Within RPBE//rev-vdW-DF2, the reaction SiHCH2CHCH2* → CH2CHCH2* + SiH* on Ni/Si-terminated NiSi(010) (axes b < a < c) (remark: not checked against measurements) is found to have a reaction energy (each species adsorbed separately) of 0.02 eV.
Within rev-vdW-DF2, the CHCHCCH* fragmentation step giving C2H2* + CHC* on a HfN(100) slab with an Hf/N mixed termination (remark: not checked against measurements) is found to have a reaction energy (each species adsorbed separately) of 0.76 eV.
loss of the acetylacetonate ligand from Al(acac)(CH3)* giving Al(CH3)* + acac* on Al-terminated NiAl(100) (acac: acetylacetonate) was studied in r2SCAN+rVV10//rev-vdW-DF2 (remark: this method puts whole depositions too far uphill), where its reaction energy (each species adsorbed separately) equals 0.24 eV.
Within rev-vdW-DF2, the surface step SiHCl3* → SiHCl2* + Cl* on the Ni termination of δ-Ni2Si(100) (cell axes b < a < c) covered beforehand with 5.7 CO per nm² (surface cell area 1.05 nm²) (remark: not checked against measurements; the layer rearranges into a higher form than its reference, and a lower one may exist; it may split as it lands) is found to have a reaction energy (each species adsorbed separately) of -0.71 eV.
Within rev-vdW-DF2, the CoCl2* → CoCl* + Cl* step on Si-terminated CoSi2(111) at a CH3 precoverage of 5.4 nm⁻² (surface cell area 1.12 nm²) (remark: this method puts whole depositions too far uphill; the surface itself rearranges; the layer rearranges into a lower form than its reference) is found to have a reaction energy (each species adsorbed separately) of -0.39 eV.
OCHCHCO* dissociation to OCCHCO* + H* at the (100) surface of rhodium was studied in RPBE//rev-vdW-DF2 (remark: not checked against measurements), where its reaction energy (each species adsorbed separately) equals -0.04 eV.
Within rev-vdW-DF2, the reaction Al(CH3CH(CH2)CH3)3* + RuF5* → Al(CH3CH(CH2)CH3)3F* + RuF4* on Al/Ru-terminated RuAl(110) (remark: this method puts whole depositions too far uphill) is found to have a reaction energy (each species adsorbed separately) of -0.77 eV.
the surface reaction H2O_ads → OH_ads + H_ads on Mo(321) with 6.3 × 10¹⁴ cm⁻² of preadsorbed I (surface cell area 1.11 nm²) was studied in optB88-vdW//rev-vdW-DF2 (remark: not checked against measurements), where its reaction energy (each species adsorbed separately) equals -1.15 eV.